Sc-Mg-Ag compound Sc2MgAg2 [P4/mbm] / r²SCAN / unscreened Drude plasma frequency ħω_p: 3.81 eV / minimum Drude plasma frequency over polarization directions: 3.29 eV / lowest volume plasmon energy Ep: 11.27 eV / quasi-static Q_LSPR (−ε1/ε2) at 633 nm: 0.49 / absorptance averaged over the solar spectrum in the opaque limit: 37 % / fraction of daylight transmitted by a 10-nm-thick film: 33 %
Pt3CuAs8 (platinum copper arsenide) [R-3] / r²SCAN / reflectivity (450 nm): 54 % / reflectivity (550 nm): 51 % / reflectivity (633 nm): 52 % / reflectivity (650 nm): 52 %
Ag2HgSnTe2S2 [C2] / r2SCAN+rVV10 / mean Bader atomic volume of silver: 23.1 Å^3 / mean Bader atomic volume of mercury: 27.4 Å^3 / mean Bader atomic volume of tin: 22.5 Å^3 / mean Bader atomic volume of tellurium: 37.8 Å^3 / mean Bader atomic volume of sulfur: 27.0 Å^3
Cs3Ir2H9 (cesium iridium hydride) [P63/mmc] / r²SCAN / hole effective mass mh* in the (001) plane: 11 m₀ / m*h,∥c: 5.9 m₀
Sc-Zr-Ag compound ScZrAg2 [P4mm] / r²SCAN / Im ε_inter at ħω = 3 eV: 11 / Im ε_inter at ħω = 5 eV: 5.6
Pd5Se4 (palladium selenide) [P21/c] / r²SCAN / second-order elastic constant C44: 34.7 GPa / second-order elastic constant C55: 23.1 GPa / second-order elastic constant C66: 60.3 GPa / second-order elastic constant C15: 4.1 GPa / second-order elastic constant C25: 2.9 GPa / second-order elastic constant C35: 0.5 GPa
C14H13AgN2O10 [P-1] / r2SCAN+rVV10 / mean Bader atomic volume of silver: 22.1 Å^3 / mean Bader atomic volume of carbon: 8.1 Å^3 / mean Bader atomic volume of oxygen: 17.0 Å^3 / mean Bader atomic volume of nitrogen: 13.1 Å^3 / mean Bader atomic volume of hydrogen: 3.5 Å^3
Mg-Rh-In compound MgRhIn3 [Cmcm] / r²SCAN / mean Bader atomic volume of magnesium: 7.2 Å^3 / mean Bader atomic volume of rhodium: 24.5 Å^3 / mean Bader atomic volume of indium: 24.6 Å^3
caesium platinide (Cs2Pt) [P63/mmc] / r²SCAN / hydrostatic pressure coefficient of the energy gap: 70.7 meV/GPa / calculated slope of Eg versus the natural logarithm of volume: -1.11 eV / calculated rate of change of the minimum vertical gap with the natural logarithm of volume: -1.20 eV / bulk modulus: 15.7 GPa
TlMnSnBr6 (thallium manganese tin bromide) [P312] / r2SCAN+U+rVV10 shifted to the HSE06 gap / long-wavelength index of refraction: 2.24 / high-frequency dielectric constant ε∞: 5.03 / RI at 589 nm: 2.16 / birefringence Δn at long wavelengths: 0.088 / birefringence at 589 nm: 0.111 / photon energy hν at the 1 per micron onset of direct absorption: 0.90 eV
C16H18N4Na2O12V2 [P-1] / r2SCAN+rVV10 / N 2p orbital occupancy per atom: 3.4 / DOS-weighted average of E − E_VBM over occupied N 2p states: -4.78 eV / H 1s orbital occupancy per atom: 0.5 / DOS-weighted average of E − E_VBM over occupied H 1s states: -6.43 eV
Cs4SBrF [P21/m] / r2SCAN + spin-orbit coupling / valence-band spin splitting: 0.00 meV / valence-band spin-splitting strength αv: 0.00 eV Å / CB spin splitting: 0.00 meV / coefficient α of the linear-in-k spin splitting in the conduction band: 0.00 eV Å